DFT results

cubic platinum dialuminide (PtAl2) in Fm-3m, fluorite-type structure, in tension along [110], other stresses relaxed / DFT (r2SCAN) (remark: not checked against measurements; in r2SCAN an instability sets in before the peak; the crystal gives way abruptly) / engineering strain corresponding to the ideal tensile strength: 21.9 %
gas-phase dissociative ionization e⁻ + GeCl3(dmae) → GeCl3 + dmae⁺ (rearranged) + 2 e⁻, dmae: 2-dimethylaminoethoxo / r2SCAN-D4//ωB97X-D3(BJ) (remark: not checked against measurements) / 0 K thermochemical threshold energy: 8.56 eV
unsupported 6-cation-layer (001) slab cleaved from ferroelectric o-ZrO2 (Pca21), polar axis c, with 2 × (F⁻ added on the positive face and O replaced by F on the negative face) per 27 Å² cell, faces named by its polarization as cut / r2SCAN+rVV10 (remark: not checked against measurements) / total energy of the corresponding bulk phase relative to the bulk m-phase (P21/c): 34.8 meV per cation
aniline adsorbed on fluorinated monoclinic HfO2(001), with 7.6 bridging F per nm², coverage 0.95 per nm², intact / r2SCAN+rVV10 (remark: one of several forms of this termination; the surface is metastable, as it has a lower form) / sum of the net atomic Bader charges over the adsorbate: 0.12 e / adsorption-induced vacuum level shift: -0.77 eV
beta-trisilicon tetranitride, Zn substituting for Si, charge 0, spin 1, about Cs symmetry, nucleus: N with 2 Si at 1.74 to 1.75 Å and 1 Zn at 1.95 Å, with the most spin / r2SCAN on HSE06 geometries (remark: in a test radical the isotropic part was over 25% off the all-electron value) / isotropic hyperfine parameter A_iso of ¹⁴N: 23.1 MHz / nitrogen-14 anisotropic hyperfine parameter (A∥ − a)/2: 16.9 MHz
amorphous SiO2 surface bearing 4.1 OH groups per nm², bis(ethylcyclopentadienyl)ruthenium adsorbed on a full inhibitor layer of 1,3-dimethylimidazol-2-ylidene (bound by IMe + H* → C5H9N2*; 0.7 per nm²), 1.45 nm² cell / transition-state theory on ωB97M-V//r2SCAN+rVV10 (remark: not checked against measurements; one patch of a glass that a learned potential made; the slab has a lower form; with estimated vibrations) / Arrhenius E_des for intact molecular desorption at 250 °C: 1.04 eV / log10(k_des/s⁻¹) for molecular desorption at 150 °C: 5.8 / log10(k_des/s⁻¹) for molecular desorption at 250 °C: 8.2 / log10(k_des/s⁻¹) for molecular desorption at 350 °C: 9.8
clean amorphous InGaZnO4 surface, surface Zn atom (bonded to 3 O; 1.2 Å below the adsorbate-free surface's top heavy atom) beside intact adsorbed SiMe3(NHSiMe3), coverage 0.86 per nm² / r2SCAN ΔSCF on r2SCAN+rVV10 geometries (remark: its lab check passed, but had no case like this; one small patch, and a learned potential made the glass; a bond of the surface opens) / zinc 2p3/2 core-electron binding energy shift (ΔCEBE) from the same level in the substrate: 0.29 eV / initial-state contribution to the Zn 2p3/2 core-level shift relative to the substrate peak: 0.33 eV / final-state relaxation term in BE(Zn 2p3/2) − BE(substrate Zn 2p3/2): -0.04 eV
bare Rh(111) surface, reaction AlCl3 → AlCl2* + Cl* (dissociative adsorption), 0.99 nm² cell / transition-state theory on r2SCAN+rVV10 (remark: this method missed its lab check on barriers; r2SCAN+rVV10's magnetism here may be an artefact) / log10 of the surface reaction rate constant in s⁻¹, starting from the adsorbed state, at 100 °C: 11.3 / log10 of the surface reaction rate constant in s⁻¹, starting from the adsorbed state, at 200 °C: 11.6 / log10 of the surface reaction rate constant in s⁻¹, starting from the adsorbed state, at 300 °C: 11.7 / log10 of the surface reaction rate constant in s⁻¹, starting from the adsorbed state, at 400 °C: 11.8
the reaction CCCCC* → CCCC* + C* on Si-terminated IrSi(011) (axes b < a < c) / harmonic transition-state theory on RPBE//rev-vdW-DF2 / log10 k_fwd (s⁻¹) at 200 °C: 0.0 / log10 k_fwd (s⁻¹) at 300 °C: 2.4 / log10 k_fwd (s⁻¹) at 400 °C: 4.0 / log10 of the reverse reaction rate per site in s⁻¹ at unit coverages and 300 °C: 8.4
atomic H on O-precovered Ir(111) (9.7 O/nm²), 1.03 nm² cell / rev-vdW-DF2 (remark: the layer rearranges into a higher form than its reference, and a lower one may exist; the search may have missed a lower arrangement of the layer) / Bader net charge Q_ads: -0.04 e / work function shift upon adsorption: 0.01 eV / highest adsorbate normal-mode frequency (harmonic approximation): 2121 1/cm
RuH(PF2)(PF3)2* → RuH(PF3)2* + PF2* on Ru(0001) / harmonic transition-state theory on rev-vdW-DF2 (remark: this method missed its lab check on barriers; the saddle has no imaginary mode on a rigid slab; an earlier saddle may be higher) / log10 k_fwd (s⁻¹) at 200 °C: 5.5 / log10 k_fwd (s⁻¹) at 300 °C: 6.9 / log10 k_fwd (s⁻¹) at 400 °C: 7.8
orthorhombic Ni5Al3 in Cmmm, 0.2 at.% excess Ni, with the a axis shorter than b / PBEsol + dilute-defect thermodynamics (remark: the same calculation in r2SCAN missed its lab check on diffusion in compounds; a lower path may exist) / Ea^eff (V_Al, a axis, 300 °C), formation + migration: 3.66 eV / effective activation energy for diffusion along a via the Al antisite-vacancy pair at 300 °C (formation + migration): 4.25 eV / Q2V,eff (∥ a, 300 °C), E_f,2V + Em,2V: 3.99 eV / Ea,eff(Al_i, ∥a, 300 °C), formation plus migration: 5.13 eV